First-principles data

At the r2SCAN meta-GGA level, CsClF6 (R-3m) shows a static dielectric constant κ of 7.6.
At the r²SCAN+D3(BJ) level, MgZn3Se2Te2 (P3m1) shows an average volume per atom of 26.3 Å³ per atom.